Calculated properties

Formula; Symmetry; Case; Method; Remark; Result
cubic AuAl2; Fm-3m; Ru_Al center, Δμi ≤ 0 and vacancy E_f ≥ 0 as the only bounds on the rich limits, no limits from other compounds; RPBE on r2SCAN geometries; not checked against measurements; "Ru impurity formation energy in the Au-rich limit, referenced to bulk Ru 1.38 eV; Ru impurity formation energy in the Al-rich limit, referenced to bulk Ru 2.00 eV"
am-InGaZnO4; -; "In atom (bonded to 5 O and 1 H; to 6 O without the defect; 2.08 Å from the defect) at an O vacancy with one H 3.5 Å away (charge -1; as H on metal; the missing O was bonded to 3 In and 1 Zn; the metals nearest to the vacant site are Zn at 1.5 Å, Zn at 1.7 Å, Zn at 1.8 Å, Zn at 2.4 Å and Zn at 3.2 Å)"; LAK on r2SCAN geometries; "such values missed their lab check, which had only other elements; a learned potential made the glass; metals trap two of the electrons, and in HSE06 such forms are almost never as stable as charge +1; includes a lasting rearrangement of the glass"; C_Q(¹¹⁵In) 142 MHz